## gas-phase dissociation CMe4⁺ → CH2tBu + H⁺, parent molecule: neopentane
ωB97M-V//ωB97X-D3(BJ) results
remark: not checked against measurements
dissociation energy (T = 0 K): 7.88 eV

## gas-phase dissociation IrCp2⁻ → IrCp + Cp⁻
ωB97M-V//ωB97X-D3(BJ) results
remark: not checked against measurements
dissociation energy (T = 0 K): 3.17 eV

## gas-phase dissociation GaCl3(NMe3)⁻ → GaCl2(NMe3) + Cl⁻
ωB97M-V//ωB97X-D3(BJ) results
remark: not checked against measurements
dissociation energy (T = 0 K): 1.48 eV

## gas-phase dissociation SnEt2Cl2⁺ → SnEt2Cl + Cl⁺
ωB97M-V//ωB97X-D3(BJ) results
remark: not checked against measurements
dissociation energy (T = 0 K): 7.97 eV

## the gas-phase dissociation Ge(OH)2⁻ → Ge(OH)⁻ + OH
ωB97M-V//ωB97X-D3(BJ) results
remark: not checked against measurements
dissociation energy (T = 0 K): 4.02 eV

## the gas-phase dissociation Ir(allyl)(CO)2⁻ → Ir(CO)2⁻ + allyl
ωB97M-V//ωB97X-D3(BJ) results
remark: not checked against measurements; far from the other functionals
dissociation energy (T = 0 K): 2.28 eV

## the gas-phase dissociation Si(NMe2)3(OMe)⁺ → Si(NMe2)2(OMe) + NMe2⁺
ωB97M-V//ωB97X-D3(BJ) results
remark: not checked against measurements; a ground state's spin is unsure; the ion is taken intact, though it has a lower isomer
dissociation energy (T = 0 K): 5.89 eV

## gas-phase dissociation Hf(NHMe)(OMe)3⁺ → Hf(OMe)3 + NHMe⁺ (rearranged)
ωB97M-V//ωB97X-D3(BJ) results
remark: not checked against measurements
dissociation energy (T = 0 K): 2.49 eV

## gas-phase dissociation Mo(OMe)4⁻ → Mo(OMe)3⁻ + OCH3
ωB97M-V//ωB97X-D3(BJ) results
remark: not checked against measurements; a ground state's spin is unsure
dissociation energy (T = 0 K): 3.60 eV

## gas-phase dissociation GaMe2(StBu)⁻ → GaMe(StBu)⁻ + CH3
ωB97M-V//ωB97X-D3(BJ) results
remark: not checked against measurements
dissociation energy (T = 0 K): 1.65 eV

## dissociation of SiCl(OH)2⁺ into SiCl(OH) and OH⁺ in the gas phase
ωB97M-V//ωB97X-D3(BJ) results
remark: not checked against measurements
dissociation energy (T = 0 K): 9.21 eV

## gas-phase dissociation Zr(NMe2)(OH)⁻ → Zr(NMe2) + OH⁻
ωB97M-V//ωB97X-D3(BJ) results
remark: not checked against measurements; a ground state's spin is unsure
dissociation energy (T = 0 K): 4.20 eV